Calculated properties

initially clean Ru(0001) with 4.0 F atoms added per nm², recoil ejection of F from the surface, T = 0 K, cell area A = 0.76 nm², E_recoil = 4.32 eV, outward and ⊥ surface, F bound to 3 substrate Ru atoms, height −0.01 Å relative to the topmost atom, single trajectory by r2SCAN molecular dynamics (remark: the fragment may still share charge with the slab where its flight was stopped) => kinetic energy of the F along the normal (at 8.33 fs) 3.52 eV, kinetic energy of the F along the normal (at 18.15 fs) 2.32 eV, kinetic energy of the F along the normal (at 28.22 fs) 1.54 eV, kinetic energy of the F along the normal (at 43.21 fs) 1.03 eV, kinetic energy of the F along the normal (at 60.78 fs) 0.82 eV
amorphous In-Ga-O with In:Ga = 3:1, O atom (bonded to 4 In; 3.12 Å from the defect) at an O vacancy holding one H (charge +1; as H on metal; the missing O was bonded to 3 In and 1 Ga; nearest metals In at 2.1 Å, Ga at 2.2 Å, In at 2.2 Å, In at 2.5 Å and In at 3.4 Å) by HSE06 on r2SCAN geometries (remark: such values missed their lab check; a learned potential made the glass) => quadrupole coupling C_Q of ¹⁷O 2.81 MHz
β-Si3N4 in No. 176, Ti-H pair (Ti(Si)–H(i)), lowest-energy structure taken separately for each charge by HSE06 (remark: the supercell may bias an open shell's anisotropy; not checked against measurements) => transition level above the valence band top at a hydrostatic volume change of -1.5% (+1/0) 2.796 eV, transition level above the valence band top at a hydrostatic volume change of +1.5% (+1/0) 2.720 eV, transition level above the valence band top at -2% biaxial strain in the (001) plane (+1/0) 2.757 eV, transition level above the valence band top at +2% biaxial strain in the (001) plane (+1/0) 2.772 eV, transition level above the valence band top at -1% strain under uniaxial stress along [100] in the most favourable orientation (+1/0) 2.699 eV, transition level above the valence band top at +1% strain under uniaxial stress along [100] in the most favourable orientation (+1/0) 2.718 eV
gaseous MoCp(CO), name: carbonyl(cyclopentadienyl)molybdenum by binary-encounter-Bethe (BEB) theory on G0W0 levels//ωB97X-D3(BJ) (remark: not checked against measurements; a ground state's spin is unsure) => total electron-impact ionization cross section at 8 eV 0.771 Å², total electron-impact ionization cross section at 10 eV 2.14 Å², total electron-impact ionization cross section at 12 eV 3.77 Å², total electron-impact ionization cross section at 15 eV 6.42 Å², total electron-impact ionization cross section at 20 eV 11.1 Å², total electron-impact ionization cross section at 30 eV 17.4 Å²
GaN, Li-Mg pair (Li(Ga)–Mg(Ga)), M_tot = 2 μ_B at q = -1, M_tot = 1 μ_B at q = -2 by DD-r2SCAN (remark: the pair isn't bound at some charges; such values missed their lab check) => effective phonon energy (charge -1, along the -1/-2 configuration coordinate) 36 meV, relaxation energy (charge -2, from the geometry of charge -1) 0.79 eV, Huang Rhys factor (charge -2, from the geometry of charge -1) 17, effective phonon energy (charge -2, along the -1/-2 configuration coordinate) 42 meV, emission width at 0 K (electron capture at charge -1) 0.46 eV
a single Co adatom on bare rutile TiO2(110) by transition-state theory on PBEsol with r2SCAN+rVV10's prefactor (remark: the same calculation in r2SCAN+rVV10 missed its lab check on barriers; the adatom is metastable, as it's lower once it enters or rearranges the surface; depends on the slab's thickness) => rate per path of hopping in the second easiest direction (25 °C) 9.9e-06 s⁻¹, rate per path of hopping in the second easiest direction (100 °C) 0.040 s⁻¹, rate per path of hopping in the second easiest direction (250 °C) 510 s⁻¹, rate per path of hopping in the second easiest direction (400 °C) 97000 s⁻¹
adsorbate-free CoSi2(111) cut to expose an intact Si-Co-Si sandwich layer, O atom (in O3Ru; bonded to Ru, and to Si and Co of the surface) of reacted RuO4 (split into O3Ru (on Co and Si) and O (on Co and Si)), coverage 0.91 × 10¹⁴ cm⁻² by PBEsol ΔSCF on r2SCAN+rVV10 geometries (remark: its lab check passed, but had no case like this; other products may be lower) => core-level O 1s binding energy (from the Fermi level, calibrated to one measured line) 530.66 eV
gaseous Ti(SiH3)(NMe2)3, name: tris(dimethylamido)(silyl)titanium by binary-encounter-Bethe (BEB) theory on Hartree-Fock orbitals with an ωB97M-V threshold (remark: not checked against measurements) => peak total electron-impact ionization cross section 30.8 Å², electron energy at the peak of the ionization cross section 74 eV